surface reaction OBO_ads → BO_ads + O_ads on single-crystal Mo(321) by RPBE//rev-vdW-DF2 (remark: not checked against measurements) -> reaction energy for separately adsorbed reactants and products -0.16 eV